When a tetragonal Sn (100)/tetragonal FePt (001) stack is calculated with r2SCAN+rVV10, the work per unit area to separate the interface into two free surfaces is 2.83 J m⁻², the minimum interfacial distance is 2.64 angstrom and the Φ(film) − Φ(substrate) is -0.50 eV.
When I-42d MgGeAs2(110) on F-43m AlAs(110) is calculated with r2SCAN+rVV10 with HSE06 band edges (remark: not checked against measurements), the VBO (film − the substrate) is 0.27 eV and the CBO (film − the substrate) is -0.19 eV.
We ran r²SCAN on TiN(001) film on InP(001) substrate, Sn on the In site at the interface (areal density 1.43 × 10¹⁴ cm⁻²) (remark: the Fermi level reaches a band edge; an idealized interface; this method failed its lab check on Si and Ge) and found that its n-type SBH modulation by the interfacial dopant, relative to the undoped contact is 0.01 eV.
We ran dielectric-dependent PBE0 on amorphous Ge0.9Zr0.1O2 on monolayer MoS2 (remark: a learned potential made the glass; this method failed its lab check) and found that its calculated gate dielectric bandgap is 6.525 eV.
We ran r²SCAN on a ZrIr2/GaN (000-1) stack and found that its γ_int is 1.37 J m⁻².
When Pmmn Ag3Sn(100) on P-4m2 InGaAs2(100) [zincblende (110)] is calculated with r2SCAN+rVV10, the minimum interfacial distance is 2.63 angstrom and the interfacial dipole shift is 0.03 eV.
When monoclinic Ga4GeO8 (001) deposited on cubic InP (110) is calculated with r2SCAN+rVV10 with HSE06 band edges, the VBO (film − the substrate) is -2.61 eV and the CBO (film − the substrate) is 0.26 eV.
When a rhombohedral Zr3O (0001)/cubic YP (100) stack is calculated with r2SCAN+rVV10, the work per unit area to separate the interface into two free surfaces is 2.65 J m⁻², the minimum interfacial distance is 2.69 angstrom and the Φ(film) − Φ(substrate) is 0.39 eV.
When tetragonal BaSrTi2O6 (110) [perovskite (100)] deposited on tetragonal PbTiO3 (100) is calculated with r2SCAN+rVV10 with HSE06 band edges, the VBO (film − the substrate) is -0.91 eV and the CBO (film − the substrate) is -0.46 eV.
We ran HSE06 + SOC on In0.25Ga0.75As/GaAs on Al0.4375Ga0.5625As(001) and found that its CBO (second layer − the first layer) is 0.239 eV, its VBO (first layer − the second layer) is 0.106 eV, its calculated E_g(first layer) is 0.945 eV and its calculated E_g(second layer) is 1.290 eV.
When As_Si substitutional impurity at the TaSi2(10-10)∥Si(001) interface (areal density 1.12 × 10¹⁴ cm⁻²) is calculated with r²SCAN (remark: an idealized interface; this method failed its lab check), the n-type SBH modulation by the interfacial dopant, relative to the undoped contact is 0.00 eV.
We ran r2SCAN with HSE06 band edges on a Ho/InP (001) stack (remark: this method failed a lab check: a barrier's change between two contacts on one III–V crystal; this method failed a lab check: a barrier's change between two nitrides or other such compounds on Si or Ge; 4f levels left out) and found that its n-type SBH is 0.03 eV and its p-type SBH is 1.31 eV.